First-principles data

- amorphous indium zinc oxide with an atomic In:Zn ratio of 1:2, Zn atom (bonded to 5 O at 1.98 to 2.14 Å), melt-quench model no. 6, without defects: r2SCAN with semicore states (remark: such values missed their lab check; a learned potential made the glass) ⁶⁷Zn C_Q 12.2 MHz
- ligand exchange between RuF5 and SiH3N(CH3)2 to give Ru(N(CH3)2)F4 and SiH3F in the gas phase: PBE0-D3(BJ)//ωB97X-D3(BJ) (remark: not checked against measurements) H(TS) − H(separated reactants) at 298 K on the quartet path -158.5 kJ/mol